Simulation summary

Crystal  Symmetry  System  Functional  Electron affinity [eV]
AgBiSF2  Cmcm  (100) surface, 3.8 Å film  DFT (PBEsol)  3.39